BiLaRb2Te4 (space group P2/m)
functional: DFT-HSE06
calculated energy band gap: 2.10 eV

lisitsynite (KSi2BO6)
functional: DFT-HSE06
calculated energy band gap: 7.34 eV

NiCoTh2Si4 (space group Amm2)
functional: DFT-r2SCAN
calculated energy band gap: 0.00 eV

BaLiB3S6 (space group Cc)
functional: DFT-HSE06
calculated energy band gap: 3.84 eV

Ag3VSe3S (space group R3m)
functional: DFT-HSE06
calculated energy band gap: 1.55 eV

Hf2Cs3P5S18 (space group Cc)
functional: r2SCAN+rVV10
calculated energy band gap: 2.46 eV

MgCa3Si2O8 (space group C2/c)
functional: DFT-HSE06
calculated energy band gap: 6.76 eV

BaRb2O2 (space group P2_1/c)
functional: DFT-HSE06
calculated energy band gap: 2.92 eV